Task: estimate the r2SCAN meta-GGA result for Ta₃V₁₀S₂₅ [P-3m1].
Answer: shear modulus of elasticity 28 GPa and Young's modulus E 67 GPa

Q: What does r2SCAN meta-GGA give for CsTh2Sb3 [P-3m1]?
A: The shear modulus of elasticity is 20 GPa and the Young's modulus E is 51 GPa.

Q: What does r2SCAN+D4 give for Nb₂S₅ [P321]?
A: The shear modulus of elasticity is 5 GPa and the Young's modulus E is 14 GPa.

Task: estimate the r2SCAN meta-GGA result for CaSc₄O₆ [C2/m].
Answer: shear modulus of elasticity 96 GPa and Young's modulus E 243 GPa